low-cristobalite SiO₂(101) (single-silanol coverage: 4.9 nm⁻²), band of the O-H stretch of weakly hydrogen-bonded OH bonded to Si (the higher in wavenumber of 2 such; 2 modes per cell) at the reacting site after the step O-Ru(C5H5)* + HCOOH → O-Ru(O2CH)* + CpH (earlier: RuCp2 binds at O-H and loses Cp as CpH), slab model with a cell area of 1.6 nm² by rev-vdW-DF2 (remark: not checked against measurements; the product may have lower forms) → absolute IR intensity A per cell (E-field perpendicular to the surface) 25 km/mol